| Formula | Space group | System | Functional | Remark | Specific surface energy [J m-2] | observed |
|---|---|---|---|---|---|---|
| orthorhombic NbWMo4(1 0 0) slab | Cmm2 | 7.9 Å film | HISS | doubtful: it includes the strain energy of another functional's geometry | 3.83 | - |
| monoclinic Rb4Au2O(0 1 0) slab | C2/m | 6.5 Å film | HISS+SOC | doubtful: it includes the strain energy of another functional's geometry | 0.13 | - |
| hexagonal Ta2NbVN4(11-20) slab | P-6m2 | 7.2 Å film | LDA | doubtful: it includes the strain energy of another functional's geometry | 3.61 | - |
| tetragonal PtCu2Al(1 0 0) slab | I-4m2 | 7.5 Å film | HISS | doubtful: it includes the strain energy of another functional's geometry | 1.67 | - |
| rhombohedral Y5N(11-20) slab | R-3m | 3.5 Å film | PBEsol | - | 1.21 | - |
| tetragonal Ba2AuO4(0 0 1) slab | I4/mmm | 19.3 Å film | optPBE-vdW | doubtful: it includes the strain energy of another functional's geometry | 0.62 | - |
| cubic Sc3Ga(3 1 1) slab | Pm-3m | 7.8 Å film | HSE12s | doubtful: it includes the strain energy of another functional's geometry | 1.32 | - |
| rhombohedral IrRh2In4(10-11) slab | R-3m | 11.5 Å film | optB88-vdW | doubtful: it includes the strain energy of another functional's geometry | 1.37 | - |
| WCrB | Pnma | (001) surface, 10.6 Å film | HSE06 | doubtful: it includes the strain energy of another functional's geometry | 3.91 | - |
| monoclinic Ca3Mg2Ga4(0 1 0) slab | C2/m | 9.0 Å film | LDA | doubtful: it includes the strain energy of another functional's geometry | 0.99 | - |
| tetragonal HfTiMnRh(1 1 0) slab | P4mm | 10.9 Å film | PET-OMat-S (machine-learned potential) | - | 2.11 | - |
| MgTiTa | P4/nmm | (110) surface, 4.6 Å film | HSE06 | doubtful: it includes the strain energy of another functional's geometry | 1.79 | - |
| CaLa2Pt2PdSn3 | Amm2 | (110) surface, 7.9 Å film | r2SCAN+SOC | doubtful: it includes the strain energy of another functional's geometry | 1.15 | - |
| fcc Pd(3 1 1) slab | - | 10.5 Å film | HISS | doubtful: it includes the strain energy of another functional's geometry | 1.48 | Pd (fcc, Fm-3m): mean surface energy = 2.1 J/m² |
| rhombohedral Pt7Ag6(10-11) slab | R-3m | 13.5 Å film | PBEsol | - | 1.49 | - |
| monoclinic VInF3(1 1 0) slab | C2/m | 11.1 Å film | vdW-DF | doubtful: it includes the strain energy of another functional's geometry | 0.24 | - |